Calculated properties

MoGa2Si [C2/c] was studied in r2SCAN, where its magnetization M equals 0.00 μ_B/atom.
Ag22Cd17S8 [P-4m2] was studied in r2SCAN+rVV10, where its mean atomic volume equals 20.5 Å³/atom.
Within r2SCAN, TaMoMn4 [P6_3mc] is found to have a magnetization M of 0.00 μ_B/atom.
Within r2SCAN, MnTcO4 [P2/c] is found to have a crystal density of 6.04 g/cc and an energy relative to competing phases of 8 meV/atom.
Within r2SCAN+DMFT at 600 K with a fixed double counting, paramagnetic, Ti4Fe3Zn5 [P-6m2] (double counting: fixed, bands: r2scan, kelvin: 600) is found to have a band gap of the paramagnetic state from DMFT of 0.0 eV.
Co2Ni4Ge3 [Pnma] was studied in r2SCAN, where its magnetization M equals 0.00 μ_B/atom.
Sr4SnRuO8 [P4/mmm] was studied in r2SCAN, where its compression modulus equals 134 GPa.
NiPd5Hg4 [P4/m] was studied in r2SCAN+DMFT at 600 K with a fixed double counting, where its magnetic-ion contribution to the states at the poorer edge of the DMFT gap (0 if there is no gap or a wide band sets it) equals 0.00 %.
Within HSE06, SrLa2MnO6 [Cmcm] is found to have a mean atomic volume of 14.8 Å³/atom.
Within r2SCAN, CaCl2F8 [C2/m] is found to have a crystal density of 2.52 g/cc, an energy relative to competing phases of 72 meV/atom and an energy of cohesion of 2.64 eV/atom.
AgCoBr3 [R3c] was studied in HSE06, where its calculated smallest direct band-gap energy Eg,dir equals 3.12 eV.
CoAuTe4 [P2/m] was studied in r2SCAN+rVV10 (remark: the magnetic order is undecided), where its magnetization M equals 0.02 μ_B/atom.
Mo3TcO11 [Cm] was studied in r2SCAN+U, where its energy gain ΔE of the lowest spin order identified, collinear or noncollinear, vs. the candidate's own order equals 0.0 meV per magnetic atom, its energy gain of noncollinear order at fixed geometry equals 0.0 meV per magnetic atom, its E(lowest collinear) − E(noncollinear) equals 0.0 meV per magnetic atom, its noncoplanar energy gain ΔE vs. the lowest collinear or coplanar spin arrangement equals 0.0 meV per magnetic atom, its ΔE = E(FM) − E(lowest order, noncollinear included) equals 169 meV per magnetic atom and its μ₀M (noncollinearity allowed) equals 0.00 T.
Within r2SCAN, CuAlSn2 [C2] is found to have a crystal density of 5.59 g/cc, an energy relative to competing phases of 60 meV/atom, an energy of cohesion of 3.56 eV/atom and a density of states at the Fermi level of 0.13 per eV per atom.
As measured, Bi2O3 (monoclinic, P21/c) has a formation enthalpy of -574 kJ/mol (298 K). Within r2SCAN, Bi2O3 [Pnma] is found to have a heat of formation of -1.17 eV/atom.
Hf3NbH8 [Pm-3m] was studied in r2SCAN, where its heat of formation equals -0.45 eV/atom.
Within r2SCAN+U, HfWO4 [P2_1] is found to have a crystal density of 9.70 g/cc and an energy relative to competing phases of 36 meV/atom.
TiCo3 [I4/mmm] (compare: mixture) was studied in PBEsol against the same mixture relaxed again, where its PBEsol energy relative to the mixture of competing phases equals -10 meV/atom.
Within r2SCAN, Pt3Zn5Sn2 [P6_3mc] is found to have a heat of formation of -0.38 eV/atom.
Within r2SCAN+rVV10, Ge2S3F2 [P-3c1] is found to have a magnetization M of 0.00 μ_B/atom.
ScCr2Zn [P4mm] was studied in r2SCAN, where its magnetization M equals 0.00 μ_B/atom.
Within r2SCAN+U, SrBiCoSbO6 [R3] is found to have a ferromagnetic stabilization energy relative to the lowest competing magnetic order of -7 meV per magnetic atom.
Within r2SCAN, HgCd2TeSe2 [Imm2] is found to have a crystal density of 6.33 g/cc and an energy relative to competing phases of 36 meV/atom.
Within r2SCAN+U, ZnNiZrO5 [P2/c] is found to have a crystal density of 5.67 g/cc and an energy relative to competing phases of 198 meV/atom.